Task: estimate the PET-OMat-S (machine-learned potential) result for InBi2FeO6 (indium bismuth iron oxide) (R3).
Answer: lowest ω_opt(Γ) (< 0 if imaginary) 82.64 cm⁻¹

Q: What does PBE give for rutile GeO2 (P42/mnm) (started as rutile)?
A: The lowest ω_opt(Γ) (< 0 if imaginary) is 151.6 cm⁻¹.

Q: What does LDA give for GaBAsSb (Pmm2)?
A: The lowest ω_opt(Γ) (< 0 if imaginary) is 74.07 cm⁻¹.

Q: What does PBE give for tin(IV) oxide (SnO2) (P3_221)?
A: The lowest ω_opt(Γ) (< 0 if imaginary) is 94.13 cm⁻¹, the average high-frequency dielectric constant is 3.652 and the long-wavelength index of refraction (isotropic average) is 1.911.
In experiments on SnO2 (rutile, P42/mnm), the electronic permittivity is 4 and the refractive index is 2 (approximate).

Task: estimate the revPBE result for intermetallic CuCoAl2 (P4/mmm).
Answer: lowest ω_opt(Γ) (< 0 if imaginary) 150.2 cm⁻¹

Task: estimate the r²SCAN+rVV10 result for diantimony tritelluride (Sb2Te3) (R-3m) (at a pressure of 6 GPa).
Answer: lowest ω_opt(Γ) (< 0 if imaginary) 60.18 cm⁻¹

Task: estimate the PBE result for Ga3P2Bi (I-4m2).
Answer: lowest ω_opt(Γ) (< 0 if imaginary) 42.41 cm⁻¹

Task: estimate the PW91 result for NaO4I (I41/a) (+2.4% uniaxial strain along [110]).
Answer: lowest ω_opt(Γ) (< 0 if imaginary) 24.63 cm⁻¹

Q: What does PET-OMat-S (machine-learned potential) give for HgCd3S2Te2 (P3m1)?
A: The lowest ω_opt(Γ) (< 0 if imaginary) is 13.88 cm⁻¹.

Q: What does PBE+D3(BJ) give for Mo2Se3Te (P3m1) (-0.8% equibiaxial strain in (0001))?
A: The lowest ω_opt(Γ) (< 0 if imaginary) is 31.19 cm⁻¹.

Q: What does PET-OMAD-S (machine-learned potential) give for intermetallic TaMo2CuAl7 (Cm)?
A: The lowest ω_opt(Γ) (< 0 if imaginary) is 108.2 cm⁻¹.

Q: What does PET-OMAD-S (machine-learned potential) give for RbO3Br (R3m) (keeping the CsO3Br lattice)?
A: The lowest ω_opt(Γ) (< 0 if imaginary) is 55.67 cm⁻¹.

Q: What does LDA give for PtInAl (F-43m) (+2.4% biaxial strain in the (001) plane)?
A: The lowest ω_opt(Γ) (< 0 if imaginary) is 156.6 cm⁻¹.

Task: estimate the SevenNet-0 (machine-learned potential) result for TiNbInC (titanium niobium indium carbide) (P6_3mc).
Answer: lowest ω_opt(Γ) (< 0 if imaginary) 51.35 cm⁻¹

Task: estimate the SevenNet-0 (machine-learned potential) result for RuPdPt2Ge4 (ruthenium palladium platinum germanide) (Pm).
Answer: lowest ω_opt(Γ) (< 0 if imaginary) 44.43 cm⁻¹

Q: What does PET-OMAD-S+D3(BJ) (machine-learned potential) give for Ga2SeS (P-6m2)?
A: The lowest ω_opt(Γ) (< 0 if imaginary) is 24.85 cm⁻¹.

Task: estimate the PBE+D3(BJ) result for LiCH3O3 (Pna21) (-1.5% biaxial strain in the (001) plane).
Answer: lowest ω_opt(Γ) (< 0 if imaginary) 51.40 cm⁻¹

Task: estimate the MACE-MPA-0 (machine-learned potential) result for TiSn2SiO8 (P-1).
Answer: lowest ω_opt(Γ) (< 0 if imaginary) 66.55 cm⁻¹

Q: What does LDA give for CdZnSe2 (cadmium zinc selenide) (P-4m2)?
A: The lowest ω_opt(Γ) (< 0 if imaginary) is 54.32 cm⁻¹.

Task: estimate the PET-OMAD-S (machine-learned potential) result for RuNb2N3 (ruthenium niobium nitride) (P-62m).
Answer: lowest ω_opt(Γ) (< 0 if imaginary) -235.3 cm⁻¹

Q: What does PBE give for BaSnZr2O6 (Amm2)?
A: The lowest ω_opt(Γ) (< 0 if imaginary) is -84.59 cm⁻¹ and the average high-frequency dielectric constant is 5.382.

Task: estimate the PBEsol result for a sheet of TaS2 (+3% biaxial strain in its plane).
Answer: lowest ω_opt(Γ) (< 0 if imaginary) 201.8 cm⁻¹

Q: What does PET-MAD-S 1.6+D3(BJ) (machine-learned potential) give for GaAlP2 (gallium aluminum phosphide) (R3m) (keeping the GaAlAs2 lattice)?
A: The lowest ω_opt(Γ) (< 0 if imaginary) is 101.0 cm⁻¹.

Task: estimate the PET-OMat-S (machine-learned potential) result for intermetallic AuSn2 (Fm-3m).
Answer: lowest ω_opt(Γ) (< 0 if imaginary) 92.19 cm⁻¹